| compound | symmetry | method | remark | top zone-centre optical mode [cm-1] |
|---|---|---|---|---|
| Al$_4$C$_5$HfZr | #160 | SevenNet-0 (machine-learned potential) | without LO-TO splitting | 781 |